First-principles data

According to PET-MAD-S 1.6 (machine-learned potential), InTlK2Sb2 (Cm) has a mean atomic volume of 37.2 A^3/atom.
At the DFT (r2SCAN) level, NbHfSrNaO6 (F-43m) shows a mean atomic volume of 13.1 A^3/atom.